DFT results

Formula; Symmetry; System; Method; Remark; Result
CuLuBaS3; Cmcm; -; DFT-HSE06; -; lattice thermal conductivity in its best direction at 300 K by the Boltzmann equation in HSE06 3.88 W/(m K)
Zn3Rb2S4; Ibam; -; DFT-r2SCAN; -; "density 3.81 g/cm³; energy above competing phases -25 meV/atom; cohesive energy 3.13 eV/atom"
Co3SmB2; P6/mmm; -; DFT-r2SCAN; -; energy of formation -0.35 eV per atom
orthorhombic distrontium silicide; Pnma; temperature: 900, bands: hse06, doping: 20; Boltzmann transport at a constant relaxation time (r2SCAN's bands fitted to HSE06's, with spin-orbit coupling); -; "Seebeck coefficient with 10²⁰ holes per cm³ at 900 K from the bands alone 321 μV/K; conductivity mass with 10²⁰ holes per cm³ at 900 K 1.63 mₑ; complexity factor with 10²⁰ holes per cm³ at 900 K 1.2; peak power factor with holes at 900 K for 10 fs 28.7 μW/(cm K²); peak power factor with holes at 900 K for 10 fs along the best axis 47.2 μW/(cm K²); ratio of the best axis's peak power factor with holes at 900 K to the worst axis's at that doping 2.9"
GaCuBa; P2_13; -; DFT-r2SCAN; -; "resistivity at 300 K of a square wire 8 nm wide in r2SCAN, with any correction for spin-orbit coupling 149.5 μΩ cm; Drude lifetime of the electrons at 300 K in r2SCAN, with any correction for spin-orbit coupling 24.2 fs; phonon-limited resistivity at 77 K by Ziman's formula in r2SCAN, with any correction for spin-orbit coupling 14.29 μΩ cm; plasma energy in r2SCAN, with any correction for spin-orbit coupling 1.69 eV; rise of the phonon-limited resistivity with temperature at 300 K in r2SCAN, with any correction for spin-orbit coupling 0.347 % per K; ratio of the highest to the lowest resistivity by direction 1.00"
Hg4Te3Se; P-4m2; -; r2SCAN+rVV10; only rough, in a semimetal; ratio of the second-greatest to the greatest of the three principal plasma energies 1
(110) eta-carbide-type Pd2Zr4O surface; -; -; DFT-r2SCAN; -; surface energy 1.85 J/m²
aluminum monotelluride (AlTe); R-3m; -; HSE06+D3; -; volume 29.5 Å³ per atom